Computed values

HBr/Si(100) at a coverage of 0.8 HBr per nm² (starting from the clean p(2×2) buckled-dimer surface), recoil ejection of Br from the surface, kick along the outward normal to the Br atom, which has 1 Br-Si bond to the surface and is outermost, 1.18 nm² cell at 0 K, one trajectory after a recoil of 4.988 eV; r2SCAN molecular dynamics; restoring force on Br at 16.19 fs 2.18 eV/Å; restoring force on Br at 33.79 fs 2.11 eV/Å; restoring force on Br at 53.59 fs 1.78 eV/Å; restoring force on Br at 77.79 fs 1.25 eV/Å; restoring force on Br at 106.39 fs 0.56 eV/Å; restoring force on Br at 141.59 fs 0.29 eV/Å